At the BEEF-vdW on rev-vdW-DF2 geometries level, an ordered monolayer of the carboxylic acid C13H23F3O2 (R-COOH → RCOO* + ½ H2, R = 12,12,12-trifluorododecyl) on (111) face of bare aluminum (2-molecule cell, 4.15 molecules/nm²) (remark: not checked against measurements; a thicker slab binds a little more weakly) shows a monolayer formation energy per molecule from the uncoated substrate and the vapor (negative values favorable) of -2.50 eV.